crystal; space group; system; functional; remark; isotropic ²⁹Si hyperfine coupling a [MHz]; axial ²⁹Si hyperfine coupling b (A∥ = a + 2b) [MHz]
4H-SiC; P63mc, hexagonal; Si vacancy adjacent to a S-on-C substitution (VSi–SC), 4H polytype, charge +1, spin 3/2, on the hexagonal site of Si and the quasi-cubic site of C, about Cs symmetry, nucleus: Si with 4 C at 1.85 to 1.90 Å, 1.85 Å from the atom with the most spin, mean of 2 alike; r²SCAN on HSE06 geometries; "a state with opposed spins is lower; the ground state is unsure; the isotropic part lacks core polarization"; 11.0; -0.11